- diamond(100)-(2×1), with one H on each dimer atom, after adsorbing 15.8 O per nm², reaction 1/2 O2(g) → O(surface), surface unit cell of 1.01 nm²: HSE06//r2SCAN+rVV10 (remark: r2SCAN+rVV10 missed its lab check on metals) mean reaction energy between zero coverage and this coverage -1.59 eV, mean differential reaction energy over the coverage step from 7.9 per nm² to this coverage -1.40 eV
- Br/Ag(111) with 4.6 Br atoms nm⁻² adsorbed on the originally clean surface, reaction Br(g) → Br(surface), surface unit cell of 0.86 nm²: RPBE//r2SCAN+rVV10 (remark: r2SCAN+rVV10 missed its lab check) mean reaction energy between zero coverage and this coverage -2.28 eV